Simulation summary

Formula; Space group; Functional; Remark; E_mix (ref. Nb3AlCN3 and Ta3AlCN3, both Pmm2) [meV/atom]
TaNb2AlCN3; #25; DFT (PBE); doubtful: the cell and its end members may not have kept one structure; 9.248